First-principles data

HSE06 hybrid DFT predicts that a substitutional Ta impurity at the Hf site adjacent to a substitutional Sc impurity at the Hf site in monoclinic HfO2 (+1 charge state, S = 1/2, symmetry close to C1) has a total spin population on the Hf atoms of -0.03 electrons, a total spin population on the O atoms of 1.04 electrons, a total spin population on the Sc atoms of -0.01 electrons and a total spin population on the Ta atoms of 0.00 electrons.